Compound  Symmetry  measured  Functional  Result
ordered Mg0.5Cd0.5Se(113)  P-4m2  -  r²SCAN+rVV10  surface energy 0.7 J/m²
CoAl6  Cmcm  -  r2SCAN meta-GGA  net magnetic moment 0.0 μB per atom
SbAsS3  Pnma  SbAsS3 (amorphous): optical gap 1.93 eV (film, 298 K, indirect allowed Tauc fit, as-prepared, optical transmission)  G0W0 with spin-orbit coupling  computed band gap 1.9 eV
YInO3  P63cm  -  r2SCAN meta-GGA  bulk modulus 158 GPa